First-principles data

When orthorhombic CsRbO2 [Imm2, no. 44] is calculated with rSCAN (remark: doubtful: it includes the strain energy of another functional's geometry), the enthalpy of mixing ΔH_mix from the Immm end members CsO and RbO is 7.373 meV atom⁻¹.
We ran PBE+D3(BJ) on a neutral Te-on-Sb antisite (site 1 of 4) in Sb2SeTe2 [P1] (30-atom cell) and found that its computed E_LUMO − E_HOMO is 0.000 eV.